amorphous Ga-Zn-O with Ga:Zn = 5:1, O atom (neighbours Ga at 1.90 Å (which has 4 O), Ga at 1.90 Å (5 O), Ga at 2.12 Å (5 O), Zn at 2.14 Å (4 O); 3.09 Å from the defect) at an O vacancy (charge +2; the missing O was bonded to 3 Ga and 1 Zn; nearest metals Ga at 2.1 Å, Ga at 2.3 Å, Ga at 2.8 Å, Zn at 2.9 Å and Ga at 3.1 Å) / r2SCAN with a full core hole (remark: such values missed their lab check; a learned potential made the glass; includes a lasting rearrangement of the glass) / ΔE_onset (O K-edge XAS, relative to the same atom without the defect): 0.33 eV / O K-edge XANES centroid shift (same atom, with defect minus without): 0.02 eV
amorphous Ga-Zn-O with Ga:Zn = 1:2, O atom (of those within 4 Å) whose 1s level changes most at an O vacancy (charge 0) / r2SCAN with a full core hole (remark: such values missed their lab check; a learned potential made the glass; some sites include a lasting rearrangement of the glass) / displacement of the oxygen K-edge absorption threshold energy from the same atom's defect-free value, maximum over 28 sites: 0.42 eV / 1σ width of the distribution of O K-edge absorption onset shifts over 28 sites: 0.33 eV / mean change in the oxygen K-edge X-ray absorption onset energy of the same atom on introducing the defect (6 sites coordinated to 2 Ga and 1 Zn): -0.40 eV / mean change in the oxygen K-edge X-ray absorption onset energy of the same atom on introducing the defect (5 sites coordinated to 1 Ga and 2 Zn): -0.32 eV / mean change in the oxygen K-edge X-ray absorption onset energy of the same atom on introducing the defect (5 sites coordinated to 1 Ga and 3 Zn): -0.53 eV / averaged shift in the absorption threshold energy of the O K edge relative to the same atom without the defect, 8 sites bonded to 4 Zn: -0.15 eV
amorphous InGaZnO4 quenched at 3 K/ps, O atom (neighbours Zn at 2.13 Å (which has 4 O), In at 2.16 Å (5 O), In at 2.16 Å (4 O), In at 2.28 Å (5 O); 2.83 Å from the defect) at an O vacancy (charge +2; the missing O was bonded to 3 In; nearest metals In at 2.2 Å, In at 2.3 Å, In at 2.4 Å, Zn at 2.8 Å and Ga at 3.4 Å) / LAK with a full core hole on r2SCAN geometries (remark: such values missed their lab check; a learned potential made the glass; includes a lasting rearrangement of the glass) / ΔE_onset (O K-edge XAS, relative to the same atom without the defect): -0.16 eV / O K-edge XANES centroid shift (same atom, with defect minus without): -0.17 eV
amorphous indium gallium zinc oxide with an atomic ratio of In:Ga:Zn = 2:1:1, O atom (neighbours Zn at 1.91 Å (which has 4 O), Zn at 1.98 Å (4 O), In at 2.20 Å (5 O), In at 2.39 Å (6 O); 2.67 Å from the defect) at an O vacancy (charge +2; the missing O was bonded to 3 In and 1 Zn; nearest metals In at 2.2 Å, In at 2.6 Å, Zn at 2.7 Å, In at 2.7 Å and In at 3.3 Å) / LAK with a full core hole on r2SCAN geometries (remark: such values missed their lab check; a learned potential made the glass; includes a lasting rearrangement of the glass) / ΔE_onset (O K-edge XAS, relative to the same atom without the defect): -0.01 eV / O K-edge XANES centroid shift (same atom, with defect minus without): -0.28 eV
amorphous indium gallium zinc oxide with an atomic ratio of In:Ga:Zn = 3:1:2, O atom (neighbours Ga at 1.93 Å (which has 4 O), Zn at 1.98 Å (4 O), In at 2.27 Å (5 O), In at 2.31 Å (6 O); 2.77 Å from the defect) at an O vacancy (charge +2; the missing O was bonded to 2 In, 1 Ga and 1 Zn; nearest metals In at 1.9 Å, Ga at 2.0 Å, In at 2.6 Å, In at 2.9 Å and Zn at 3.2 Å) / LAK with a full core hole on r2SCAN geometries (remark: such values missed their lab check; a learned potential made the glass; includes a lasting rearrangement of the glass) / ΔE_onset (O K-edge XAS, relative to the same atom without the defect): -0.01 eV / O K-edge XANES centroid shift (same atom, with defect minus without): -0.06 eV
amorphous Ga-Zn-O with Ga:Zn = 1:1, O atom (neighbours Ga at 1.83 Å (which has 4 O), Zn at 1.91 Å (4 O), Zn at 1.94 Å (3 O); 3.03 Å from the defect) at an O vacancy (charge 0; the missing O was bonded to 1 Ga and 2 Zn; nearest metals Ga at 1.5 Å, Zn at 1.6 Å, Zn at 1.8 Å, Zn at 2.9 Å and Zn at 3.8 Å) / LAK with a full core hole on r2SCAN geometries (remark: such values missed their lab check; a learned potential made the glass) / ΔE_onset (O K-edge XAS, relative to the same atom without the defect): -0.22 eV / O K-edge XANES centroid shift (same atom, with defect minus without): -0.07 eV
amorphous In-Ga-O with In:Ga = 1:2, O atom (of a hydroxyl; neighbours Ga at 1.90 Å (which has 4 O), Ga at 1.95 Å (5 O); H at 1.002 Å; 1.0 Å from the defect) at interstitial H (charge +1; as a hydroxyl; nearest metals Ga at 2.2 Å, Ga at 2.4 Å, Ga at 2.5 Å, In at 2.9 Å and Ga at 3.3 Å) / LAK with a full core hole on r2SCAN geometries (remark: such values missed their lab check; a learned potential made the glass) / ΔE_onset (O K-edge XAS, relative to the same atom without the defect): 1.47 eV / O K-edge XANES centroid shift (same atom, with defect minus without): 0.71 eV
amorphous In-Zn-O with In:Zn = 1:5, O atom (of a hydroxyl; neighbours Zn at 1.99 Å (which has 4 O), Zn at 2.07 Å (4 O), In at 2.17 Å (5 O); H at 1.022 Å; 1.02 Å from the defect) at interstitial H (charge +1; as a hydroxyl; nearest metals Zn at 2.4 Å, Zn at 2.5 Å, Zn at 2.5 Å, Zn at 2.6 Å and In at 2.7 Å) / r2SCAN with a full core hole (remark: such values missed their lab check; a learned potential made the glass) / ΔE_onset (O K-edge XAS, relative to the same atom without the defect): 1.49 eV / O K-edge XANES centroid shift (same atom, with defect minus without): 1.24 eV
amorphous In-Ga-Zn oxide (In:Ga:Zn = 2:1:2), O atom (of those within 4 Å) whose 1s level changes most at an O vacancy (charge +2) / r2SCAN with a full core hole (remark: such values missed their lab check; a learned potential made the glass; some sites include a lasting rearrangement of the glass) / average defect-induced shift in the oxygen K-edge absorption onset over 31 sites, each referenced to the same atom without the defect: -0.14 eV / shift of the O K-edge absorption threshold with respect to the same atom in the absence of the defect, minimum across 31 sites: -1.22 eV / displacement of the oxygen K-edge absorption threshold energy from the same atom's defect-free value, maximum over 31 sites: 1.02 eV / 1σ width of the distribution of O K-edge absorption onset shifts over 31 sites: 0.46 eV / mean change in the oxygen K-edge X-ray absorption onset energy of the same atom on introducing the defect (3 sites coordinated to 2 In and 1 Ga): -0.11 eV / O K-edge XANES onset-energy shift relative to the defect-free host at the same atom, averaged over the 5 sites coordinated by 2 In, 1 Ga and 1 Zn: -0.27 eV
amorphous indium gallium zinc oxide with an atomic ratio of In:Ga:Zn = 3:2:1, O atom (neighbours Ga at 1.83 Å (which has 3 O), Ga at 1.88 Å (4 O), Zn at 2.01 Å (4 O); 1.74 Å from the defect) at an O vacancy (charge 0; the missing O was bonded to 1 In, 1 Ga and 1 Zn; nearest metals Zn at 2.1 Å, In at 2.3 Å, Ga at 2.5 Å, Ga at 2.6 Å and Zn at 3.2 Å) / r2SCAN with half a core hole (remark: such values missed their lab check; a learned potential made the glass) / ΔE_onset (O K-edge XAS, relative to the same atom without the defect): -0.64 eV / O K-edge XANES centroid shift (same atom, with defect minus without): 0.84 eV
amorphous In-Ga-O with In:Ga = 3:1, O atom (neighbours Ga at 1.87 Å (which has 5 O), Ga at 1.92 Å (4 O), In at 2.33 Å (6 O), In at 2.45 Å (6 O); 1.84 Å from the defect) at an O vacancy (charge +2; the missing O was bonded to 3 In and 1 Ga; nearest metals In at 2.1 Å, Ga at 2.4 Å, In at 2.5 Å, In at 2.7 Å and Ga at 3.3 Å) / r2SCAN with a full core hole (remark: such values missed their lab check; a learned potential made the glass) / ΔE_onset (O K-edge XAS, relative to the same atom without the defect): -0.08 eV / O K-edge XANES centroid shift (same atom, with defect minus without): -0.16 eV
amorphous indium gallium zinc oxide with an atomic ratio of In:Ga:Zn = 2:3:1, O atom (neighbours Ga at 1.93 Å (which has 4 O), In at 2.22 Å (6 O), Zn at 2.22 Å (4 O), In at 2.34 Å (6 O); 3.91 Å from the defect) at an O vacancy (charge +2; the missing O was bonded to 1 In and 2 Ga; nearest metals In at 1.9 Å, Ga at 2.5 Å, Ga at 2.6 Å, Ga at 3.0 Å and Ga at 3.3 Å) / r2SCAN with a full core hole (remark: such values missed their lab check; a learned potential made the glass) / ΔE_onset (O K-edge XAS, relative to the same atom without the defect): 0.96 eV / O K-edge XANES centroid shift (same atom, with defect minus without): -0.41 eV
amorphous In-Ga-O with In:Ga = 2:1, O atom (of a hydroxyl; neighbours In at 2.22 Å (which has 5 O), Ga at 2.22 Å (6 O), In at 2.43 Å (6 O); H at 0.971 Å; 0.97 Å from the defect) at interstitial H (charge +1; as a hydroxyl; nearest metals In at 2.6 Å, Ga at 2.6 Å, In at 2.7 Å, In at 2.8 Å and In at 3.5 Å) / LAK with a full core hole on r2SCAN geometries (remark: such values missed their lab check; a learned potential made the glass) / ΔE_onset (O K-edge XAS, relative to the same atom without the defect): 1.71 eV / O K-edge XANES centroid shift (same atom, with defect minus without): 0.62 eV
amorphous indium gallium zinc oxide with an atomic ratio of In:Ga:Zn = 1:2:1, O atom (neighbours Ga at 1.89 Å (which has 4 O), Ga at 1.94 Å (5 O), Ga at 1.95 Å (4 O); 3.29 Å from the defect) at an O vacancy (charge +2; the missing O was bonded to 1 In and 2 Ga; nearest metals Ga at 2.1 Å, Ga at 2.3 Å, In at 3.2 Å, In at 3.4 Å and Ga at 3.5 Å) / LAK with a full core hole on r2SCAN geometries (remark: such values missed their lab check; a learned potential made the glass; the structure isn't a minimum in HSE06; includes a lasting rearrangement of the glass) / ΔE_onset (O K-edge XAS, relative to the same atom without the defect): 0.27 eV / O K-edge XANES centroid shift (same atom, with defect minus without): 0.11 eV
amorphous indium gallium zinc oxide with an atomic ratio of In:Ga:Zn = 1:4:1, O atom (of a hydroxyl; neighbours Ga at 1.85 Å (which has 4 O), In at 2.22 Å (6 O); H at 0.969 Å; 0.97 Å from the defect) at interstitial H (charge +1; as a hydroxyl; nearest metals Ga at 2.5 Å, In at 2.7 Å, Ga at 2.8 Å, In at 3.1 Å and Ga at 3.2 Å) / r2SCAN with a full core hole (remark: such values missed their lab check; a learned potential made the glass) / ΔE_onset (O K-edge XAS, relative to the same atom without the defect): 2.17 eV / O K-edge XANES centroid shift (same atom, with defect minus without): 0.90 eV
amorphous In-Ga-Zn oxide (In:Ga:Zn = 4:1:1), O atom (neighbours Ga at 1.83 Å (which has 4 O), Zn at 2.02 Å (4 O), In at 2.09 Å (5 O); 2.58 Å from the defect) at an O vacancy (charge +2; the missing O was bonded to 2 In, 1 Ga and 1 Zn; nearest metals Zn at 2.2 Å, Ga at 2.3 Å, In at 2.5 Å, In at 2.5 Å and Ga at 3.2 Å) / r2SCAN with half a core hole (remark: such values missed their lab check; a learned potential made the glass; includes a lasting rearrangement of the glass) / ΔE_onset (O K-edge XAS, relative to the same atom without the defect): -0.27 eV / O K-edge XANES centroid shift (same atom, with defect minus without): -0.13 eV
amorphous indium gallium zinc oxide with an atomic ratio of In:Ga:Zn = 1:3:2, O atom (of a hydroxyl; neighbours Zn at 2.07 Å (which has 4 O), In at 2.12 Å (5 O); H at 0.974 Å; 0.97 Å from the defect) at interstitial H (charge +1; as a hydroxyl; nearest metals Zn at 2.4 Å, Zn at 2.5 Å, In at 2.6 Å, Ga at 2.6 Å and In at 2.7 Å) / r2SCAN with a full core hole (remark: such values missed their lab check; a learned potential made the glass) / ΔE_onset (O K-edge XAS, relative to the same atom without the defect): 1.44 eV / O K-edge XANES centroid shift (same atom, with defect minus without): 0.35 eV
amorphous indium gallium zinc oxide with an atomic ratio of In:Ga:Zn = 1:3:6, O atom (neighbours Ga at 1.96 Å (which has 4 O), Ga at 1.98 Å (4 O), Zn at 1.98 Å (4 O), Zn at 2.24 Å (4 O); 2.81 Å from the defect) at an O vacancy (charge +2; the missing O was bonded to 2 Ga and 2 Zn; nearest metals Zn at 2.1 Å, Ga at 2.5 Å, Zn at 2.5 Å, Ga at 3.3 Å and Ga at 3.3 Å) / r2SCAN with half a core hole (remark: such values missed their lab check; a learned potential made the glass; includes a lasting rearrangement of the glass) / ΔE_onset (O K-edge XAS, relative to the same atom without the defect): 0.06 eV / O K-edge XANES centroid shift (same atom, with defect minus without): -0.28 eV
amorphous Ga-Zn-O with Ga:Zn = 2:1, O atom (of a hydroxyl; neighbours Zn at 1.98 Å (which has 4 O), Ga at 2.03 Å (5 O); H at 0.968 Å; 0.97 Å from the defect) at interstitial H (charge +1; as a hydroxyl; nearest metals Zn at 2.3 Å, Ga at 2.4 Å, Zn at 2.8 Å, Ga at 3.0 Å and Ga at 3.1 Å) / r2SCAN with a full core hole (remark: such values missed their lab check; a learned potential made the glass) / ΔE_onset (O K-edge XAS, relative to the same atom without the defect): 1.02 eV / O K-edge XANES centroid shift (same atom, with defect minus without): 0.37 eV
amorphous In-Ga-O with In:Ga = 1:1, O atom (neighbours Ga at 1.82 Å (which has 4 O), Ga at 1.84 Å (4 O), In at 2.24 Å (6 O); 1.98 Å from the defect) at an O vacancy (charge +2; the missing O was bonded to 1 In and 2 Ga; nearest metals Ga at 2.2 Å, Ga at 2.3 Å, In at 2.5 Å, Ga at 2.8 Å and Ga at 3.6 Å) / r2SCAN with a full core hole (remark: such values missed their lab check; a learned potential made the glass) / ΔE_onset (O K-edge XAS, relative to the same atom without the defect): 0.03 eV / O K-edge XANES centroid shift (same atom, with defect minus without): -0.29 eV
amorphous In-Ga-Zn oxide (In:Ga:Zn = 2:2:1), O atom (of a hydroxyl; neighbours Ga at 1.93 Å (which has 4 O), Zn at 2.05 Å (4 O), In at 2.24 Å (6 O); H at 0.980 Å; 0.98 Å from the defect) at interstitial H (charge +1; as a hydroxyl; nearest metals Ga at 2.4 Å, Zn at 2.6 Å, In at 2.7 Å, Ga at 2.8 Å and In at 2.9 Å) / r2SCAN with a full core hole (remark: such values missed their lab check; a learned potential made the glass) / ΔE_onset (O K-edge XAS, relative to the same atom without the defect): 2.50 eV / O K-edge XANES centroid shift (same atom, with defect minus without): 0.94 eV